{"formula": "ZnNa2GeO4", "sg": "I-4", "xc": "r2SCAN+rVV10", "theoretical E_g^dir [eV]": 3.21}
{"formula": "TaFeCoAl", "sg": "F-43m", "xc": "r2SCAN meta-GGA", "theoretical density [g/cm³]": 10.28, "formation energy with respect to competing phases [meV atom⁻¹]": 15, "cohesion energy [eV atom⁻¹]": 5.62, "electronic density of states at the Fermi level N(E_F) [per eV per atom]": 0.26}
{"formula": "PaCeRa2O6", "sg": "C2/m", "xc": "r2SCAN meta-GGA", "shear modulus [GPa]": 44, "elastic modulus (E) [GPa]": 117}
{"formula": "PdCoLiF6", "sg": "R3", "xc": "r2SCAN meta-GGA", "theoretical density [g/cm³]": 4.38, "formation energy with respect to competing phases [meV atom⁻¹]": 41, "cohesion energy [eV atom⁻¹]": 3.88}